Calculated properties

- interface of SrZrxSn1−xO3 (x = 0.75) with Ba0.5Ca0.5Zr0.25Hf0.75O3, strained to SrZr0.75Sn0.25O3 (001): a dielectric-dependent hybrid+SOC hole barrier from the first layer into the second -0.0267 eV, calculated first layer's gap 6.24 eV, calculated second layer's gap 5.91 eV
- P6/mmm LaZn5(11-21) on Pnma Mg2SiO4(010): r2SCAN+rVV10 shortest distance across 2.07 Å, interface dipole 0.289 eV